DFT results

compound & system & method & remark & shift of the top interface's electron barrier from the unmodified interface's [eV] \\
\hline
(001)-oriented polar orthorhombic Hf$_{0.5}$Zr$_{0.5}$O$_{2}$ (space group Pca2_1) between short-circuited (110)-oriented tungsten electrodes & 8 cation layers thick, ordered cation sublattice, bcc W matched to the film's in-plane cell, single-domain model with abrupt interfaces, polarization taken relative to cubic fluorite, Pt-substituted first electrode plane at the top interface, polarization pointing away from that interface & TASK on r2SCAN+rVV10 geometries & not checked against measurements; an electrode reconstructed & 0.75 \\
(001)-oriented polar orthorhombic Hf$_{0.5}$Zr$_{0.5}$O$_{2}$ (space group Pca2_1) between short-circuited titanium-terminated TiN(111) electrodes & 8-cation-plane film, ordered alloy, TiN (rock salt) strained in-plane to the film, abrupt interfaces, single domain, P referenced to cubic fluorite, Nb replacing the metal in the electrode's interfacial plane at the top interface, P pointing toward the top interface & PBEsol on r2SCAN+rVV10 geometries & not checked against measurements; the reference film became distorted at an interface & 1.28 \\
short-circuited TiN(111)/wz-Al$_{0.67}$Sc$_{0.33}$N(0001)/TiN(111) heterostructure with each electrode terminated by its Ti plane & film 8 cation planes thick, ordered alloy, zigzag chains of the rarer cation, NaCl-structure TiN coherently strained to the film, abrupt single-domain model, W-substituted first metal plane of the top electrode, P toward the top interface & TASK on r2SCAN+rVV10 geometries & not checked against measurements; the electrode is strained by up to 5.6%; an electrode reconstructed & -0.30 \\
a shorted capacitor of polar (Pca21) Hf0.5Zr0.5O2 (111) between Ru(0001) electrodes & 6 cation planes thick, ordered alloy, hcp Ru strained to fit the film, abrupt single-domain model, polarization counted from cubic fluorite, with Ta in place of the metal of the electrode's first plane at its top interface, polarized toward the top interface & TASK on r2SCAN+rVV10 geometries & not checked against measurements; the film became distorted at an interface & -0.91 \\